Task: estimate the rev-vdW-DF2 result for the reaction WO(OH)* + H* → WO* + H2O* on Si-terminated tetragonal WSi2(112) (remark: the saddle is only one stage's, and another may be higher; DFT didn't follow the whole path).
Answer: TS W···O distance (bond cleavage) 2.09 angstrom, O-H bond length in the transition state (forming bond) 1.33 angstrom, abs(ν_imag) at the TS, rigid slab 1375 cm⁻¹, total net Bader charge of the adsorbed species in the TS geometry -0.74 e and E_ZPE(TS) − E_ZPE(IS) -0.06 eV